formula & space group & case & theory & remark & result \\
\hline
intermetallic CsLi$_{2}$Bi & Pmmn & - & DFT (PBEsol) & - & bulk elastic modulus 15 GPa \\
AuIn$_{4}$AlTe$_{8}$ (gold indium aluminum telluride) & P$\bar{4}$2m & constrained to the AgIn$_{4}$AlTe$_{8}$ lattice & r2SCAN meta-GGA & - & mean nearest-neighbour distance 2.728 Å; mean bond length between the Au site and its 4 nearest neighbours 2.754 Å \\
TiWInC & P-6m2 & - & BLYP & - & enthalpy of formation -0.3 eV atom⁻¹ \\
Hg$_{4}$SiGe$_{3}$Te$_{4}$ & P3m1 & biaxially strained by -1.5% in the (0001) plane & HSE06 hybrid DFT & doubtful & strain energy 1.539 meV/atom \\